First-principles data

ωB97X-D3(BJ) predicts that gaseous IF (name: iodine monofluoride) has a distance between the iodine and fluorine atoms of 1.906 Å.